Calculated properties

Within PBE, Ta2NaCsO6 (P4/mmm, No. 123) is found to have a formation energy from the elements of -2.52 eV per atom.